r2SCAN run on RhPd2Pt2 (C2/m), constrained to the RhNi2Pt2 lattice finished: mean nearest-neighbour distance = 2.644 Å, mean bond length between the Pd site and its 12 nearest neighbours = 2.665 Å
HSE06 run on ZnGaAsS (R3m), biaxially strained by +1.6% in the (0001) plane, cell otherwise fixed finished: mean nearest-neighbour distance = 2.403 Å, shortest As–neighbor distance in the first coordination shell = 2.446 Å, largest As–ligand distance in the first coordination shell = 2.462 Å
HSE06 run on Al3Cu3SeS5 (P31m), constrained to the Sc3Cu3SeS5 lattice finished: mean nearest-neighbour distance = 2.337 Å, mean bond length between the Al site and its 6 nearest neighbours = 2.543 Å
PBEsol run on CsScMnI6 (P312), biaxially strained by +3% in the (0001) plane, cell otherwise fixed finished: mean nearest-neighbour distance = 2.997 Å, shortest Mn–neighbor distance in the first coordination shell = 2.881 Å, largest Mn–ligand distance in the first coordination shell = 2.881 Å
r2SCAN run on ordered Mg0.4Zn0.6O (Imm2), biaxially strained by -4.5% in the (001) plane, cell otherwise fixed finished: mean nearest-neighbour distance = 1.905 Å, shortest Mg–neighbor distance in the first coordination shell = 1.897 Å, largest Mg–ligand distance in the first coordination shell = 1.902 Å
PBEsol run on LuScTe2 (P-3m1), constrained to the LuScSe2 lattice finished: mean nearest-neighbour distance = 2.717 Å, mean bond length between the Te site and its 6 nearest neighbours = 2.744 Å
r2SCAN run on In2GaP3 (Immm), constrained to the In2GaAs3 lattice finished: mean nearest-neighbour distance = 2.739 Å, mean bond length between the P site and its 6 nearest neighbours = 2.789 Å
PBEsol run on RbCNS (Pbcm), constrained to the KCNS lattice finished: mean nearest-neighbour distance = 1.739 Å, mean bond length between the Rb site and its 4 nearest neighbours = 2.966 Å
HSE06 run on ordered Sr0.5Ca0.5Se2 (P4/nbm), constrained to the SrCaTe4 lattice finished: mean nearest-neighbour distance = 2.766 Å, average distance from the Se site to its first coordination shell = 2.431 Å
r2SCAN run on Rh5TlAl4 (P4/mmm), +3.6% shear strain between [100] and [001] finished: mean nearest-neighbour distance = 2.572 Å, shortest Tl–neighbor distance in the first coordination shell = 2.845 Å, largest Tl–ligand distance in the first coordination shell = 3.080 Å
HSE06+D3 run on AuCl3 (P21/c), uniaxially strained by -1.5% along [100], zero transverse strain finished: mean nearest-neighbour distance = 2.267 Å, shortest Cl–neighbor distance in the first coordination shell = 2.241 Å, largest Cl–ligand distance in the first coordination shell = 2.345 Å
r2SCAN run on In5PAs4 (Imm2), +2.25% biaxial strain in the (100) plane, other dimensions held finished: mean nearest-neighbour distance = 2.647 Å, shortest P–neighbor distance in the first coordination shell = 2.612 Å, largest P–ligand distance in the first coordination shell = 2.616 Å
r2SCAN run on MoP2 (Cmc21), uniaxially strained by +1.5% along [100], zero transverse strain finished: mean nearest-neighbour distance = 2.274 Å, shortest P–neighbor distance in the first coordination shell = 2.163 Å, largest P–ligand distance in the first coordination shell = 2.163 Å
r2SCAN run on Ga2Al4P3As3 (Pm), biaxially strained by -1.5% in the (001) plane, cell otherwise fixed finished: mean nearest-neighbour distance = 2.366 Å, shortest Al–neighbor distance in the first coordination shell = 2.345 Å, largest Al–ligand distance in the first coordination shell = 2.439 Å
PBEsol run on CoPt12Ni3 (P4/mmm), constrained to the CoPt12Pd3 lattice finished: mean nearest-neighbour distance = 2.742 Å, mean bond length between the Ni site and its 12 nearest neighbours = 2.747 Å
PBEsol run on Ru4IrPdGe2 (P-4m2), constrained to the Fe4IrPdGe2 lattice finished: mean nearest-neighbour distance = 2.553 Å, mean bond length between the Ru site and its 12 nearest neighbours = 2.623 Å
r2SCAN run on NbSn2 (Fddd), constrained to the WSn2 lattice finished: mean nearest-neighbour distance = 2.820 Å, mean bond length between the Nb site and its 10 nearest neighbours = 2.852 Å
r2SCAN run on Au2AgIn2Sn (R3m), biaxially strained by -3.6% in the (0001) plane, cell otherwise fixed finished: mean nearest-neighbour distance = 2.725 Å, shortest Sn–neighbor distance in the first coordination shell = 2.730 Å, largest Sn–ligand distance in the first coordination shell = 3.294 Å
r2SCAN run on Chevrel-phase Mo3S4, sheared by +3% between the [11-20] and [0001] axes finished: mean nearest-neighbour distance = 2.419 Å, shortest S–neighbor distance in the first coordination shell = 2.406 Å, largest S–ligand distance in the first coordination shell = 2.458 Å
r2SCAN run on GeBiSbS4, isolated sheet finished: mean nearest-neighbour distance = 2.667 Å, thickness t measured between outermost atomic centres = 9.690 Å, cell length a = 3.920 Å, b = 6.808 Å, average distance from the S site to its first coordination shell = 2.787 Å
r2SCAN run on V2Cr2C3 (C2/m), +1.5% biaxial strain in the (001) plane, other dimensions held finished: mean nearest-neighbour distance = 1.976 Å, shortest C–neighbor distance in the first coordination shell = 1.951 Å, largest C–ligand distance in the first coordination shell = 2.089 Å
PBEsol run on V2InN (P63/mmc), on the lattice of Ti2InN finished: mean nearest-neighbour distance = 2.278 Å, mean bond length between the V site and its 3 nearest neighbours = 2.025 Å
r2SCAN run on InB2NSb2 (P3m1), constrained to the GaB2NSb2 lattice finished: mean nearest-neighbour distance = 1.971 Å, mean bond length between the In site and its 3 nearest neighbours = 2.178 Å
PBEsol run on Mg3Zn3Se4Te2 (P3m1), on the lattice of Mg3Cd3Se4Te2 finished: mean nearest-neighbour distance = 2.615 Å, mean bond length between the Zn site and its 4 nearest neighbours = 2.631 Å
r2SCAN run on LaTeO (Cmce), biaxially strained by +1.5% in the (001) plane, cell otherwise fixed finished: mean nearest-neighbour distance = 2.565 Å, shortest O–neighbor distance in the first coordination shell = 2.446 Å, largest O–ligand distance in the first coordination shell = 2.547 Å
HSE06 run on ordered SnSe0.75Te0.25, isolated sheet, biaxially strained in plane by +1.5% finished: mean nearest-neighbour distance = 2.731 Å, thickness t measured between outermost atomic centres = 2.935 Å, shortest Te–neighbor distance in the first coordination shell = 2.901 Å, largest Te–ligand distance in the first coordination shell = 3.491 Å
HSE06 run on InGaB4As6 (Cm), uniaxially strained by -3% along [001], zero transverse strain finished: mean nearest-neighbour distance = 2.128 Å, shortest As–neighbor distance in the first coordination shell = 2.057 Å, largest As–ligand distance in the first coordination shell = 2.149 Å
r2SCAN run on BSc3Al3Sb7 (R3m), constrained to the BGa3Al3Sb7 lattice finished: mean nearest-neighbour distance = 2.568 Å, mean bond length between the Sc site and its 4 nearest neighbours = 2.720 Å
HSE06 run on wurtzite-kesterite Cu2ZnSiS4, uniaxially strained by -1.5% along [100], zero transverse strain finished: mean nearest-neighbour distance = 2.195 Å, shortest Cu–neighbor distance in the first coordination shell = 2.290 Å, largest Cu–ligand distance in the first coordination shell = 2.361 Å
r2SCAN run on B2 RuAl, sheared by +4.5% between the [001] and [110] axes finished: mean nearest-neighbour distance = 2.528 Å, shortest Ru–neighbor distance in the first coordination shell = 2.528 Å, largest Ru–ligand distance in the first coordination shell = 2.638 Å
r2SCAN+D3(BJ) run on Sn3S4Te2 (P3m1), biaxially strained by +2% in the (0001) plane, cell otherwise fixed finished: mean nearest-neighbour distance = 2.696 Å, shortest Te–neighbor distance in the first coordination shell = 2.889 Å, largest Te–ligand distance in the first coordination shell = 2.895 Å
r2SCAN run on cotunnite (PbCl2) (Pnma), sheared by +0.75% between the [010] and [100] axes finished: mean nearest-neighbour distance = 2.851 Å, shortest Pb–neighbor distance in the first coordination shell = 2.829 Å, largest Pb–ligand distance in the first coordination shell = 3.136 Å